{"formula": "gaseous Hf(NMe2)3(O2CH)", "case": "name: tris(dimethylamido)(formato)hafnium", "xc": "G0W0@ωB97X-D3(BJ)//ωB97X-D3(BJ)", "remark": "not checked against measurements", "binding energy of occupied level 1, counted from the highest, with levels of like energy grouped [eV]": 8.1, "binding energy of occupied level 2, counted from the highest, with levels of like energy grouped [eV]": 8.4, "binding energy of occupied level 3, counted from the highest, with levels of like energy grouped [eV]": 10.7, "binding energy of occupied level 4, counted from the highest, with levels of like energy grouped [eV]": 11.1, "binding energy of occupied level 5, counted from the highest, with levels of like energy grouped [eV]": 11.6, "binding energy of occupied level 6, counted from the highest, with levels of like energy grouped [eV]": 12.2}